Task: estimate the PBE result for HfZrO4 (I41/a).
Answer: computed smallest direct gap 4.346 eV

Task: estimate the SevenNet-0+D3(BJ) (machine-learned potential) result for BiSbSe2Te (R3m).
Answer: lowest optical phonon at the zone centre (negative if imaginary) 38.85 cm⁻¹

Task: estimate the PBEsol result for cubic ordered Ti₀.₅Hf₀.₅O₂ (F-43m, no. 216) (same cell size and shape as GeHfO₄) (remark: without LO-TO splitting).
Answer: top optical phonon 1090 cm⁻¹

Task: estimate the PBE result for NbWO5 (I4mm).
Answer: volume 18.6 Å³ per atom

Task: estimate the PBE result for orthorhombic PtPdSi₂ (Pmc2₁, no. 26).
Answer: density of states within about 0.2 eV of the Fermi level 0.277 states/eV per atom

Task: estimate the PET-OMat-S (machine-learned potential) result for triclinic nickel niobate (P-1, no. 2).
Answer: shear modulus (Hill average) 45.63 GPa, Young's modulus (Hill average) 116.3 GPa, Poisson's ratio (Hill average) 0.275, longitudinal speed of sound in a polycrystal 5.520 km/s, transverse speed of sound in a polycrystal 3.077 km/s and elastic Debye temperature 433.4 K

Q: What does PBE give for rhombohedral Lu₄Ti₃O₁₂ (R-3, no. 148)?
A: The bulk modulus is 161 GPa.

Q: What does LAK give for monoclinic Ir₂PtNiGe₄ (Pm, no. 6)?
A: The computed band gap is 0.00 eV.

Experimentally, Si3N4 (amorphous) has an electron mass of 0.5 m_e (film, approximate value).
Task: estimate the r2SCAN result for γ-silicon nitride.
Answer: mean electron mass 0.38 electron masses

Q: What does r2SCAN give for tetragonal niobium monohydride (I4/mmm, no. 139) (biaxial ε∥ = -0.75%, (001) plane)?
A: The lowest optical phonon at the zone centre (negative if imaginary) is 216.9 cm⁻¹.

Task: estimate the r2SCAN result for beta-MoSi2 (P6222) (+3% biaxial strain in the (0001) plane).
Answer: computed smallest direct gap 0.498 eV

Q: What does PBE give for MnFe7B4 (Cmm2) (+2.4% biaxial strain in the (001) plane)?
A: The net moment is 1.09 μB per atom.